compound	case	functional	remark	result
methyl-functionalized amorphous SiO₂ (model of SiOCH) with 2.8 Si-CH₃/nm² and 1.4 OH/nm²	reaction O-H* + MoOCl4 → O-MoCl4(OH)*, A = 1.45 nm² per cell	rev-vdW-DF2//r²SCAN+rVV10	r2SCAN+rVV10 missed its lab check on barriers; one patch of a glass that a learned potential made; the slab may have a lower form	activation barrier relative to the adsorbed state 1.28 eV; transition-state energy referenced to the reactants at infinite separation 0.62 eV
chlorine-covered silicon (001)-2×1 surface with its in-plane lattice parameter changed by −1.5%	reaction H(g) + Cl* → HCl(g) (abstraction by a radical) at a surface Si atom, A = 2.29 nm² per surface cell	HSE06-D3(BJ)//r²SCAN+rVV10	r2SCAN+rVV10 missed its lab check on barriers	E_a from the adsorbed state 0.36 eV; apparent barrier referenced to separated reactants 0.34 eV; reverse barrier from the adsorbed products 0.93 eV; overall activation energy, largest rise from any state to a later one, with desorption included 0.36 eV
Si₀.₅Ge₀.₅ (001) surface, 2×1 reconstruction, no adsorbates	reaction SiH4(g) → SiH3* + H* (dissociative adsorption) at the two atoms of one dimer (bare Si and bare Si), A = 2.46 nm² per surface cell	RPBE//r²SCAN+rVV10	r2SCAN+rVV10 missed its lab check on barriers; one random arrangement of the alloy	E_a from the adsorbed state 0.27 eV; apparent barrier referenced to separated reactants 0.38 eV; energy barrier of the reverse step 1.98 eV; effective energy barrier (largest climb from any state to any later state on the path) 0.38 eV